Relaxed structures from a DFT study of Al on Y's site next to Ge on Y's site in Y2O3 (Ia-3)

They can include metastable forms and reference structures, such as a clean host or a free molecule. Learned potentials proposed many of the starting structures, and made any amorphous part.

A periodic cell (AlGeO96Y62, charge +1), relaxed in HSE06:
160
Lattice="0 -10.5872 -10.5872 10.5872 0 10.5872 -10.5872 -10.5872 0" pbc="T T T"
O -1.494 -11.869 -9.427
O -4.1 -14.26 -9.327
O -6.555 -16.98 -8.984
Y -7.927 -18.521 -8.026
Y -4.936 -15.852 -7.95
Y -2.618 -13.235 -7.938
Y -0.282 -10.623 -7.914
O -6.181 -20.035 -6.857
O -6.557 -14.707 -6.894
O -4.012 -11.754 -6.907
O 1.332 -9.405 -6.933
O -4.169 -17.491 -6.57
O -1.153 -12.189 -6.555
O -8.952 -17.144 -6.469
O -3.672 -14.608 -6.455
O -1.561 -9.333 -6.461
Y -5.29 -13.229 -5.637
Y 0.026 -7.934 -5.65
Y 2.641 -10.392 -5.42
Y -2.654 -16.226 -5.276
Y -7.931 -15.524 -5.292
Y -2.644 -10.926 -5.296
Y -5.247 -18.56 -4.96
Y -0.006 -13.225 -4.935
O -6.874 -17.181 -4.176
O -3.676 -19.902 -4.123
O -1.607 -14.619 -4.133
O 1.591 -11.855 -4.12
O -3.691 -9.313 -4.131
O 1.173 -9.007 -4.064
O -1.171 -17.488 -4.01
O -6.447 -14.277 -4.004
O -4.141 -12.183 -4.021
O -1.16 -6.889 -4.043
O 4.027 -9.475 -3.838
O -4.044 -17.077 -3.695
O -9.31 -14.704 -3.685
O 1.263 -14.73 -3.707
O -1.273 -11.746 -3.692
Y -2.646 -13.236 -2.654
Y 2.638 -13.232 -2.654
Y 0.354 -10.578 -2.663
Y 5.628 -10.605 -2.67
Y 2.65 -7.959 -2.691
Y -2.64 -7.927 -2.661
Y -0.334 -5.287 -2.656
Y -2.642 -18.541 -2.621
Y -5.643 -15.883 -2.636
Y -0.345 -15.89 -2.639
Y -7.929 -13.224 -2.606
Y -4.95 -10.582 -2.637
O -1.268 -20.023 -1.587
O 1.272 -17.049 -1.599
O -4.035 -14.703 -1.591
O 4.018 -11.74 -1.617
O -1.271 -9.43 -1.601
O 1.289 -6.447 -1.608
O -6.553 -11.739 -1.52
O -1.165 -14.287 -1.265
O 1.153 -12.197 -1.272
O 6.448 -9.009 -1.273
O 4.131 -6.901 -1.275
O -1.124 -3.678 -1.263
O 3.691 -14.597 -1.184
O -9.382 -12.193 -1.178
O -3.662 -11.856 -1.176
O 6.902 -11.865 -1.18
O 1.614 -9.315 -1.179
O -4.123 -8.981 -1.244
O -1.592 -6.56 -1.171
O -1.603 -17.159 -1.144
O -6.881 -14.587 -1.111
Y 5.299 -13.234 -0.355
Y 0.008 -7.931 -0.357
Y 0.014 -18.545 -0.334
Y -5.246 -13.19 -0.31
Y 2.644 -16.203 -0.015
Y -2.655 -15.549 0
Y 2.639 -10.941 -0.003
Y 7.963 -10.268 0.007
Y -2.649 -10.241 -0.026
Y 2.679 -5.622 0.041
Y -2.617 -4.936 -0.011
Y -7.864 -10.918 0.132
Y -0.013 -13.227 0.344
Y 5.292 -7.966 0.343
Y -5.328 -7.89 0.309
Y 0.105 -2.682 0.422
O -7.014 -9.106 0.975
O 1.587 -14.603 1.152
O -1.641 -11.852 1.162
O 3.68 -9.337 1.166
O -3.67 -6.571 1.162
O 6.882 -6.569 1.159
O 1.171 -17.479 1.278
O -4.158 -14.29 1.268
O 4.129 -12.202 1.264
O -1.209 -8.979 1.269
O 9.46 -9.011 1.287
O 1.149 -6.876 1.267
O -5.963 -11.653 1.356
O 1.8 -3.966 1.402
O -1.301 -14.702 1.625
O 1.246 -11.739 1.609
O 6.576 -9.446 1.603
O 4.017 -6.506 1.601
O -1.218 -4.154 1.605
O -4.136 -9.479 1.709
O 1.464 -1.389 1.835
Y -2.682 -13.25 2.612
Y 2.642 -13.228 2.647
Y 4.946 -10.596 2.647
Ge -5.319 -10.534 2.568
Y 2.635 -7.967 2.65
Y 7.949 -7.947 2.643
Y 5.573 -5.29 2.627
Y 0.349 -15.873 2.654
Y -0.381 -10.589 2.652
Y -2.64 -7.905 2.671
Y 0.37 -5.311 2.671
Al 2.375 -2.796 2.897
O 3.844 -4.087 3.522
O -4.233 -11.583 3.577
O 1.245 -9.444 3.703
O -1.284 -6.457 3.708
O 9.313 -6.443 3.681
O 1.152 -14.26 4.027
O -1.255 -12.198 4.022
O 4.122 -8.988 4.026
O 6.437 -6.881 4.013
O 1.16 -3.63 4
O 3.256 -1.609 4.034
O 3.686 -11.857 4.14
O -1.632 -9.319 4.139
O 1.582 -6.575 4.149
O 6.791 -3.969 4.117
Y 5.109 -2.617 4.819
Y -0.009 -7.959 4.976
Y -2.677 -10.931 5.311
Y 2.641 -10.247 5.308
Y 7.92 -5.616 5.273
Y 2.634 -4.948 5.279
Y -0.004 -13.223 5.644
Y 5.289 -7.939 5.634
O 3.683 -6.563 6.439
O 8.984 -4.015 6.434
O 1.605 -11.859 6.491
O 4.116 -3.685 6.5
O 6.404 -1.603 6.484
O 1.156 -8.992 6.59
O -1.287 -11.729 6.894
O 4.025 -9.436 6.908
O 6.566 -6.446 6.883
Y 4.95 -5.275 7.905
Y 7.934 -2.653 7.922
Y 0.365 -10.606 7.993
Y 2.651 -7.957 7.962
O 6.572 -4.136 8.973
O 4.147 -6.856 9.293
O 1.601 -9.355 9.456

A periodic cell (AlGeO96Y62, charge -1), relaxed in HSE06:
160
Lattice="0 -10.5872 -10.5872 10.5872 0 10.5872 -10.5872 -10.5872 0" pbc="T T T"
O -1.683 -11.84 -9.408
O -4.157 -14.259 -9.319
O -6.56 -16.991 -8.948
Y -7.908 -18.58 -7.996
Y -0.341 -10.589 -7.974
Y -4.946 -15.856 -7.941
Y -2.655 -13.218 -7.939
O -6.571 -14.703 -6.897
O -4.037 -11.727 -6.877
O 1.306 -9.427 -6.9
O -6.214 -19.973 -6.824
O -4.151 -17.482 -6.575
O -1.15 -12.199 -6.564
O -8.965 -17.158 -6.463
O -3.706 -14.603 -6.431
O -1.604 -9.305 -6.439
Y -5.304 -13.227 -5.631
Y 0.026 -7.95 -5.642
Y 2.671 -10.36 -5.397
Y -2.645 -16.224 -5.299
Y -7.937 -15.541 -5.297
Y -2.639 -10.932 -5.292
Y -5.265 -18.589 -5.015
Y 0.022 -13.229 -4.973
O -6.873 -17.201 -4.204
O -3.682 -19.904 -4.137
O -1.586 -14.618 -4.15
O 1.586 -11.864 -4.119
O -3.681 -9.319 -4.117
O 1.174 -9.024 -4.058
O -1.159 -17.487 -4.025
O -6.446 -14.301 -4.023
O -4.134 -12.192 -4.019
O -1.149 -6.898 -4.018
O 4.03 -9.478 -3.811
O -4.03 -17.074 -3.717
O -9.317 -14.728 -3.694
O 1.268 -14.729 -3.699
O -1.261 -11.766 -3.705
Y -2.648 -13.246 -2.654
Y 0.348 -10.598 -2.662
Y 5.632 -10.589 -2.661
Y 2.657 -7.976 -2.705
Y -2.643 -18.532 -2.646
Y -5.625 -15.885 -2.647
Y -0.343 -15.891 -2.644
Y -7.931 -13.237 -2.611
Y 2.643 -13.239 -2.647
Y -4.946 -10.6 -2.633
Y -2.639 -7.939 -2.637
Y -0.339 -5.282 -2.624
O 1.275 -6.51 -1.66
O -1.277 -20.027 -1.608
O 1.275 -17.049 -1.601
O -4.016 -14.721 -1.6
O -6.548 -11.767 -1.589
O 4.013 -11.733 -1.617
O -1.285 -9.451 -1.597
O -1.156 -14.287 -1.269
O -9.418 -12.215 -1.319
O 1.153 -12.204 -1.265
O 6.437 -8.985 -1.284
O 4.146 -6.932 -1.319
O -1.193 -3.665 -1.276
O -1.602 -17.158 -1.158
O -3.659 -11.866 -1.175
O 6.881 -11.848 -1.183
O 1.614 -9.338 -1.188
O -4.137 -8.984 -1.244
O -6.864 -14.607 -1.132
O 3.678 -14.602 -1.147
O -1.597 -6.561 -1.146
Y 5.289 -13.229 -0.351
Y 0.004 -7.963 -0.361
Y 0.018 -18.561 -0.346
Y -5.287 -13.148 -0.258
Y 2.646 -16.234 0.012
Y -2.653 -15.54 -0.005
Y 2.637 -10.938 -0.002
Y -2.695 -10.245 0.017
Y 7.929 -10.238 0
Y 2.627 -5.653 -0.038
Y -2.636 -4.923 0.015
Y -7.864 -10.887 0.104
Y 5.281 -7.943 0.335
Y 0.037 -2.6 0.342
Y -0.013 -13.234 0.352
Y -5.323 -7.922 0.351
O -7.077 -9.048 0.922
O 1.322 -4.232 0.879
O 1.589 -14.611 1.157
O -1.627 -11.851 1.158
O 3.683 -9.323 1.154
O -3.68 -6.554 1.167
O 6.893 -6.57 1.155
O 1.157 -17.491 1.28
O -4.149 -14.296 1.28
O 4.122 -12.19 1.265
O -5.907 -11.594 1.288
O -1.206 -8.992 1.263
O 9.404 -8.961 1.266
O 1.158 -6.992 1.271
O 1.155 -0.966 1.427
O -1.294 -14.704 1.618
O 1.25 -11.742 1.607
O 6.548 -9.421 1.603
O 4.02 -6.457 1.594
O -4.103 -9.437 1.72
O -1.33 -4.122 1.659
Y 0.347 -15.89 2.65
Y -2.695 -13.213 2.618
Y 2.639 -13.233 2.648
Y -0.366 -10.58 2.645
Y 4.941 -10.586 2.648
Al -5.274 -10.533 2.594
Y 2.645 -7.942 2.643
Y 0.365 -5.271 2.568
Y 5.637 -5.314 2.638
Y -2.651 -7.915 2.65
Y 7.941 -7.946 2.651
Ge 2.822 -2.828 2.946
O -4.174 -11.61 3.621
O 1.261 -9.435 3.686
O -1.27 -6.445 3.683
O 9.319 -6.45 3.69
O 4.048 -4.223 3.773
O 1.149 -14.273 4.021
O -1.219 -12.188 4.013
O 4.142 -8.983 4.029
O 6.455 -6.891 4.03
O 1.295 -3.657 3.965
O 3.678 -11.853 4.128
O -1.611 -9.309 4.135
O 1.603 -6.557 4.126
O 6.902 -3.989 4.133
O 3.444 -1.625 4.264
Y 0.006 -7.93 4.939
Y 5.275 -2.655 4.962
Y -2.671 -10.919 5.278
Y 2.643 -10.237 5.297
Y 7.952 -5.636 5.295
Y 2.651 -4.989 5.329
Y -0.004 -13.231 5.639
Y 5.302 -7.947 5.65
O 1.609 -11.863 6.435
O 3.699 -6.585 6.469
O 8.984 -4.023 6.453
O 6.445 -1.595 6.535
O 1.173 -8.971 6.554
O 4.15 -3.7 6.594
O -1.284 -11.736 6.874
O 4.035 -9.442 6.904
O 6.575 -6.453 6.902
Y 0.365 -10.603 7.948
Y 7.944 -2.641 7.939
Y 2.659 -7.969 7.971
Y 4.959 -5.293 7.954
O 6.559 -4.124 8.986
O 4.148 -6.866 9.318
O 1.59 -9.344 9.39

A periodic cell (AlGeO96Y62, charge +1), relaxed in DD-r2SCAN (26.7% exact exchange):
160
Lattice="0 -10.5661 -10.5661 10.5661 0 10.5661 -10.5661 -10.5661 0" pbc="T T T"
O -1.491 -11.846 -9.409
O -4.092 -14.23 -9.309
O -6.541 -16.945 -8.965
Y -7.907 -18.483 -8.004
Y -4.928 -15.818 -7.934
Y -2.613 -13.207 -7.923
Y -0.277 -10.603 -7.899
O -6.544 -14.676 -6.881
O -4.005 -11.73 -6.893
O 1.33 -9.384 -6.921
O -6.163 -20 -6.846
O -4.163 -17.455 -6.559
O -8.934 -17.109 -6.455
O -1.151 -12.165 -6.542
O -3.665 -14.578 -6.442
O -1.558 -9.314 -6.448
Y -5.28 -13.202 -5.623
Y 0.025 -7.917 -5.637
Y 2.635 -10.372 -5.41
Y -2.651 -16.192 -5.264
Y -7.916 -15.493 -5.281
Y -2.639 -10.902 -5.285
Y -5.241 -18.526 -4.957
Y -0.006 -13.198 -4.927
O -6.861 -17.147 -4.169
O -3.672 -19.862 -4.115
O -1.606 -14.589 -4.124
O 1.588 -11.831 -4.112
O -3.684 -9.294 -4.121
O 1.171 -8.99 -4.057
O -1.171 -17.453 -4.001
O -6.435 -14.247 -3.995
O -4.134 -12.158 -4.012
O -1.159 -6.875 -4.035
O 4.017 -9.456 -3.83
O -4.038 -17.043 -3.688
O -9.292 -14.673 -3.676
O 1.259 -14.701 -3.7
O -1.271 -11.723 -3.684
Y 0.35 -10.557 -2.657
Y 5.613 -10.582 -2.664
Y -2.636 -7.911 -2.655
Y 2.644 -7.943 -2.685
Y -0.332 -5.276 -2.651
Y -2.639 -18.503 -2.615
Y -5.631 -15.851 -2.63
Y -0.344 -15.858 -2.633
Y -7.913 -13.196 -2.6
Y -2.643 -13.209 -2.647
Y 2.631 -13.206 -2.648
Y -4.943 -10.561 -2.63
O -1.266 -19.982 -1.583
O 1.268 -17.015 -1.595
O -4.03 -14.673 -1.586
O 4.009 -11.716 -1.614
O -1.27 -9.411 -1.596
O 1.286 -6.433 -1.604
O -6.541 -11.714 -1.513
O -1.164 -14.257 -1.261
O 1.148 -12.173 -1.269
O 6.434 -8.991 -1.27
O 4.121 -6.888 -1.272
O -1.122 -3.667 -1.259
O 3.683 -14.568 -1.181
O -9.362 -12.167 -1.173
O -3.657 -11.832 -1.171
O 6.887 -11.84 -1.178
O 1.609 -9.296 -1.176
O -4.116 -8.962 -1.24
O -1.589 -6.546 -1.168
O -1.602 -17.124 -1.14
O -6.869 -14.557 -1.108
Y 5.287 -13.207 -0.352
Y 0.006 -7.915 -0.354
Y 0.013 -18.507 -0.33
Y -5.24 -13.161 -0.302
Y 2.639 -16.169 -0.013
Y -2.652 -15.519 0.002
Y 2.632 -10.917 -0.002
Y -2.647 -10.221 -0.023
Y 7.947 -10.249 0.008
Y 2.672 -5.607 0.042
Y -2.613 -4.927 -0.01
Y -7.85 -10.894 0.137
Y -0.015 -13.2 0.343
Y -5.316 -7.874 0.309
Y 5.28 -7.949 0.341
Y 0.106 -2.679 0.42
O -6.996 -9.089 0.979
O 1.583 -14.573 1.15
O -1.642 -11.827 1.162
O 3.67 -9.318 1.165
O -3.663 -6.557 1.16
O 6.866 -6.555 1.159
O 1.17 -17.444 1.277
O -4.152 -14.26 1.268
O 4.119 -12.178 1.262
O -1.208 -8.96 1.267
O 9.44 -8.993 1.286
O 1.145 -6.861 1.265
O -5.945 -11.622 1.361
O 1.8 -3.956 1.403
O -1.299 -14.671 1.624
O 1.241 -11.715 1.606
O 6.561 -9.427 1.601
O 4.007 -6.493 1.599
O -1.216 -4.145 1.603
O -4.132 -9.461 1.711
O 1.463 -1.389 1.836
Y 0.345 -15.841 2.649
Y -2.681 -13.22 2.61
Y 2.636 -13.201 2.642
Y -0.379 -10.567 2.648
Y 4.936 -10.574 2.643
Ge -5.305 -10.51 2.564
Y 2.627 -7.95 2.645
Y 7.931 -7.932 2.639
Y 5.557 -5.278 2.624
Y -2.637 -7.89 2.665
Y 0.367 -5.298 2.669
Al 2.371 -2.789 2.891
O 3.832 -4.072 3.509
O -4.228 -11.552 3.568
O 1.24 -9.424 3.697
O -1.281 -6.443 3.702
O 9.294 -6.429 3.674
O 1.149 -14.231 4.02
O -1.254 -12.173 4.016
O 4.112 -8.969 4.019
O 6.423 -6.866 4.006
O 1.161 -3.618 3.99
O 3.245 -1.604 4.02
O 3.677 -11.832 4.132
O -1.632 -9.3 4.131
O 1.579 -6.56 4.142
O 6.775 -3.959 4.112
Y 5.097 -2.606 4.809
Y -0.011 -7.942 4.97
Y -2.674 -10.907 5.299
Y 2.634 -10.227 5.299
Y 7.903 -5.601 5.262
Y 2.628 -4.937 5.267
Y -0.005 -13.194 5.632
Y 5.277 -7.923 5.623
O 3.673 -6.549 6.426
O 8.965 -4.006 6.422
O 1.601 -11.834 6.479
O 4.106 -3.675 6.486
O 6.388 -1.601 6.469
O 1.152 -8.973 6.579
O -1.285 -11.704 6.88
O 4.016 -9.417 6.895
O 6.552 -6.433 6.87
Y 2.645 -7.941 7.949
Y 4.941 -5.263 7.889
Y 7.917 -2.647 7.905
Y 0.361 -10.585 7.98
O 6.558 -4.127 8.955
O 4.138 -6.842 9.275
O 1.599 -9.337 9.442

A periodic cell (AlGeO96Y62, charge -1), relaxed in DD-r2SCAN (26.7% exact exchange):
160
Lattice="0 -10.5661 -10.5661 10.5661 0 10.5661 -10.5661 -10.5661 0" pbc="T T T"
O -1.685 -11.811 -9.386
O -4.151 -14.226 -9.298
O -6.547 -16.953 -8.925
Y -7.892 -18.54 -7.975
Y -0.341 -10.562 -7.954
Y -4.938 -15.82 -7.922
Y -2.654 -13.187 -7.919
O -6.559 -14.669 -6.88
O -4.03 -11.698 -6.859
O 1.301 -9.404 -6.884
O -6.2 -19.936 -6.812
O -4.141 -17.444 -6.56
O -1.148 -12.172 -6.549
O -8.947 -17.122 -6.448
O -3.7 -14.57 -6.414
O -1.602 -9.283 -6.422
Y -5.295 -13.197 -5.614
Y 0.025 -7.93 -5.626
Y 2.665 -10.344 -5.392
Y -2.641 -16.187 -5.287
Y -7.922 -15.509 -5.284
Y -2.634 -10.906 -5.277
Y -5.256 -18.553 -5.009
Y 0.026 -13.201 -4.969
O -6.859 -17.165 -4.195
O -3.676 -19.861 -4.126
O -1.579 -14.586 -4.142
O 1.587 -11.84 -4.112
O -3.672 -9.299 -4.104
O 1.173 -9.009 -4.052
O -1.157 -17.449 -4.015
O -6.434 -14.27 -4.013
O -4.125 -12.166 -4.008
O -1.146 -6.88 -4.005
O 4.022 -9.461 -3.808
O -4.023 -17.038 -3.709
O -9.299 -14.695 -3.683
O 1.265 -14.698 -3.695
O -1.255 -11.744 -3.698
Y 0.345 -10.576 -2.656
Y 5.618 -10.563 -2.654
Y 2.652 -7.961 -2.701
Y -2.639 -18.492 -2.638
Y -5.612 -15.853 -2.641
Y -0.34 -15.857 -2.636
Y -7.916 -13.21 -2.603
Y -2.642 -13.218 -2.646
Y 2.637 -13.21 -2.639
Y -4.938 -10.578 -2.622
Y -2.634 -7.921 -2.626
Y -0.336 -5.267 -2.612
O 1.273 -6.5 -1.659
O -1.275 -19.984 -1.602
O 1.274 -17.012 -1.596
O -4.009 -14.689 -1.593
O -6.535 -11.743 -1.583
O 4.004 -11.706 -1.612
O -1.284 -9.433 -1.591
O -1.153 -14.256 -1.263
O -9.398 -12.187 -1.312
O 1.15 -12.178 -1.261
O 6.423 -8.963 -1.279
O 4.137 -6.919 -1.316
O -1.194 -3.651 -1.27
O -1.598 -17.122 -1.153
O -3.65 -11.842 -1.17
O 6.866 -11.819 -1.179
O 1.611 -9.319 -1.186
O -4.129 -8.963 -1.236
O -6.849 -14.578 -1.129
O 3.67 -14.571 -1.142
O -1.594 -6.544 -1.138
Y 0.004 -7.947 -0.357
Y 0.02 -18.523 -0.34
Y 5.277 -13.198 -0.347
Y -5.279 -13.121 -0.25
Y 2.642 -16.198 0.016
Y -2.647 -15.508 -0.001
Y 2.63 -10.911 0
Y -2.694 -10.225 0.023
Y 7.911 -10.215 0.003
Y 2.622 -5.64 -0.039
Y -2.631 -4.91 0.019
Y -7.847 -10.865 0.109
Y 5.27 -7.924 0.336
Y 0.031 -2.588 0.342
Y -0.014 -13.205 0.352
Y -5.311 -7.903 0.354
O -7.067 -9.022 0.918
O 1.297 -4.234 0.855
O 1.586 -14.579 1.157
O -1.625 -11.824 1.16
O 3.674 -9.301 1.155
O 6.878 -6.553 1.156
O -3.673 -6.535 1.167
O 1.154 -17.453 1.281
O -4.14 -14.265 1.282
O 4.113 -12.162 1.265
O -5.873 -11.549 1.281
O -1.204 -8.972 1.262
O 9.383 -8.939 1.266
O 1.157 -6.98 1.272
O 1.148 -0.957 1.427
O -1.292 -14.67 1.619
O 1.247 -11.715 1.606
O 6.533 -9.398 1.603
O 4.011 -6.44 1.594
O -4.093 -9.41 1.726
O -1.331 -4.109 1.663
Y 0.344 -15.855 2.646
Y -2.692 -13.181 2.617
Y 2.633 -13.203 2.645
Y -0.363 -10.554 2.643
Y 4.932 -10.561 2.646
Al -5.254 -10.505 2.591
Y -2.642 -7.893 2.646
Y 2.64 -7.923 2.642
Y 7.924 -7.926 2.649
Y 0.363 -5.258 2.56
Y 5.623 -5.3 2.635
Ge 2.832 -2.842 2.941
O -4.168 -11.58 3.616
O 1.259 -9.412 3.683
O -1.264 -6.425 3.678
O 9.299 -6.434 3.687
O 4.038 -4.208 3.771
O 1.316 -3.636 3.943
O 1.146 -14.241 4.016
O -1.217 -12.16 4.008
O 4.134 -8.962 4.025
O 6.441 -6.872 4.026
O 3.669 -11.826 4.122
O -1.608 -9.285 4.13
O 1.6 -6.536 4.12
O 6.885 -3.976 4.13
O 3.427 -1.633 4.235
Y 0.007 -7.91 4.934
Y 5.265 -2.642 4.954
Y -2.665 -10.891 5.27
Y 2.639 -10.216 5.291
Y 7.936 -5.619 5.289
Y 2.648 -4.98 5.324
Y -0.005 -13.201 5.628
Y 5.293 -7.93 5.641
O 1.606 -11.837 6.425
O 8.966 -4.011 6.444
O 1.171 -8.949 6.545
O 3.693 -6.57 6.46
O 6.431 -1.586 6.523
O 4.142 -3.688 6.581
O -1.282 -11.708 6.862
O 4.028 -9.421 6.893
O 6.562 -6.437 6.892
Y 0.363 -10.579 7.936
Y 4.952 -5.28 7.941
Y 7.926 -2.631 7.925
Y 2.656 -7.953 7.962
O 6.545 -4.111 8.971
O 4.142 -6.849 9.304
O 1.588 -9.326 9.375

A periodic cell (AlGeO96Y62, charge +1), relaxed in r2SCAN:
160
Lattice="0 -10.6089 -10.6089 10.6089 0 10.6089 -10.6089 -10.6089 0" pbc="T T T"
O -1.496 -11.895 -9.45
O -4.11 -14.287 -9.345
O -6.57 -17.01 -9.002
Y -7.939 -18.556 -8.034
Y -4.948 -15.882 -7.966
Y -2.624 -13.26 -7.956
Y -0.276 -10.645 -7.932
O -6.187 -20.07 -6.861
O -6.573 -14.738 -6.909
O -4.02 -11.775 -6.921
O 1.337 -9.424 -6.947
O -4.181 -17.524 -6.587
O -1.153 -12.214 -6.571
O -8.972 -17.179 -6.478
O -3.679 -14.634 -6.466
O -1.564 -9.35 -6.472
Y 0.025 -7.95 -5.658
Y -5.301 -13.256 -5.646
Y 2.648 -10.413 -5.429
Y -2.662 -16.256 -5.285
Y -7.948 -15.557 -5.302
Y -2.65 -10.945 -5.307
Y -5.263 -18.601 -4.978
Y -0.007 -13.252 -4.948
O -6.89 -17.218 -4.187
O -3.686 -19.94 -4.134
O -1.612 -14.647 -4.143
O 1.594 -11.881 -4.131
O -3.699 -9.33 -4.141
O 1.173 -9.026 -4.07
O -1.174 -17.524 -4.015
O -6.459 -14.305 -4.01
O -4.152 -12.207 -4.027
O -1.162 -6.903 -4.05
O 4.031 -9.496 -3.841
O -4.053 -17.11 -3.703
O 1.267 -14.763 -3.715
O -9.328 -14.734 -3.691
O -1.278 -11.768 -3.699
Y -2.653 -13.263 -2.658
Y 2.642 -13.26 -2.659
Y 0.35 -10.6 -2.668
Y 5.635 -10.625 -2.674
Y 2.654 -7.975 -2.695
Y -2.647 -7.944 -2.666
Y -0.333 -5.297 -2.661
Y -2.65 -18.578 -2.625
Y -5.654 -15.916 -2.641
Y -0.344 -15.923 -2.644
Y -7.946 -13.25 -2.611
Y -4.964 -10.605 -2.641
O -1.273 -20.065 -1.59
O 1.276 -17.082 -1.601
O -4.044 -14.735 -1.593
O 4.023 -11.762 -1.62
O -1.278 -9.452 -1.603
O 1.293 -6.457 -1.611
O -6.57 -11.76 -1.521
O -1.167 -14.315 -1.268
O 1.151 -12.223 -1.277
O 6.458 -9.027 -1.276
O 4.14 -6.915 -1.278
O -1.125 -3.683 -1.267
O 3.698 -14.625 -1.184
O -9.404 -12.216 -1.182
O -3.672 -11.883 -1.174
O 6.915 -11.89 -1.18
O 1.615 -9.332 -1.178
O -4.135 -8.999 -1.248
O -1.597 -6.575 -1.171
O -1.608 -17.195 -1.143
O -6.897 -14.615 -1.112
Y 5.308 -13.261 -0.352
Y 0.005 -7.947 -0.354
Y 0.013 -18.583 -0.33
Y -5.262 -13.217 -0.304
Y 2.649 -16.234 -0.013
Y -2.663 -15.583 0.002
Y 2.642 -10.96 -0.002
Y -2.659 -10.264 -0.023
Y 7.979 -10.291 0.008
Y 2.681 -5.629 0.041
Y -2.623 -4.948 -0.011
Y -7.883 -10.94 0.136
Y -0.015 -13.253 0.343
Y 5.301 -7.981 0.342
Y -5.338 -7.906 0.309
Y 0.106 -2.69 0.419
O -7.025 -9.126 0.985
O 1.589 -14.63 1.153
O -1.648 -11.878 1.164
O 3.685 -9.354 1.167
O -3.677 -6.585 1.162
O 6.894 -6.584 1.161
O 1.173 -17.517 1.285
O -4.171 -14.319 1.275
O 4.138 -12.227 1.269
O -1.211 -8.996 1.274
O 9.481 -9.029 1.293
O 1.146 -6.889 1.272
O -5.972 -11.679 1.362
O 1.809 -3.971 1.405
O -1.307 -14.734 1.63
O 1.249 -11.76 1.613
O 6.59 -9.467 1.607
O 4.021 -6.516 1.606
O -1.223 -4.164 1.609
O -4.144 -9.497 1.715
O 1.471 -1.391 1.841
Y -2.691 -13.275 2.62
Ge -5.33 -10.553 2.577
Y 5.579 -5.3 2.635
Y 0.346 -15.905 2.66
Y 2.646 -13.254 2.652
Y -0.381 -10.61 2.658
Y 4.957 -10.617 2.653
Y 2.637 -7.983 2.656
Y 7.963 -7.964 2.65
Y -2.646 -7.92 2.676
Y 0.367 -5.319 2.679
Al 2.384 -2.799 2.899
O 3.847 -4.089 3.523
O -4.238 -11.603 3.586
O 1.247 -9.464 3.712
O -1.288 -6.466 3.717
O 9.329 -6.454 3.689
O 1.151 -14.288 4.034
O -1.256 -12.222 4.03
O 4.131 -9.005 4.033
O 6.446 -6.894 4.02
O 1.166 -3.631 4.005
O 3.265 -1.605 4.034
O 6.803 -3.974 4.132
O 3.692 -11.882 4.151
O -1.637 -9.335 4.151
O 1.586 -6.589 4.161
Y 5.12 -2.616 4.831
Y -0.011 -7.974 4.991
Y -2.684 -10.95 5.322
Y 2.644 -10.269 5.32
Y 7.935 -5.624 5.284
Y 2.64 -4.958 5.289
Y 5.299 -7.956 5.644
Y -0.005 -13.248 5.653
O 9.001 -4.02 6.445
O 1.607 -11.883 6.502
O 3.688 -6.578 6.451
O 4.125 -3.69 6.514
O 6.414 -1.607 6.499
O 1.154 -9.009 6.607
O -1.293 -11.749 6.909
O 4.03 -9.457 6.923
O 6.58 -6.457 6.898
Y 4.962 -5.285 7.921
Y 7.949 -2.657 7.938
Y 0.362 -10.628 8.011
Y 2.655 -7.974 7.98
O 6.586 -4.146 8.991
O 4.156 -6.871 9.311
O 1.606 -9.373 9.482
